monoclinic (P21/c) HfO2 with Sn on 3.12% of the cation sites and uncompensated vacancies on 3.12% of the O sites, stress-free, one quasi-random Hf31SnO62 cell; r²SCAN+rVV10; average Bader charge of Sn: 0.42 e; average Bader charge of Hf: 2.71 e; average Bader charge of O: -1.36 e
monoclinic (P21/c) HfO2 with Sn on 6.25% of the cation sites, clamped to the polar phase's (111) plane at 0% biaxial strain, in its own lowest orientation, one quasi-random Hf30Sn2O64 cell; r²SCAN+rVV10 (remark: the monoclinic phase is strongly distorted); average Bader charge of Sn: 2.60 e; average Bader charge of Hf: 2.73 e; average Bader charge of O: -1.36 e
tin-doped monoclinic Hf0.5Zr0.5O2, S.G. P21/c, 6.25% cation-site doping, 3.12% of O sites vacant and uncompensated, stress-free, one quasi-random Hf15Zr15Sn2O62 cell; r²SCAN+rVV10; average Bader charge of Sn: 1.45 e; average Bader charge of Hf: 2.71 e; average Bader charge of Zr: 2.67 e; average Bader charge of O: -1.35 e
tetragonal (P42/nmc) Hf0.5Zr0.5O2 with Sn on 12.5% of the cation sites, stress-free, one quasi-random Hf14Zr14Sn4O64 cell; r²SCAN+rVV10; average Bader charge of Sn: 2.59 e; average Bader charge of Hf: 2.74 e; average Bader charge of Zr: 2.70 e; average Bader charge of O: -1.35 e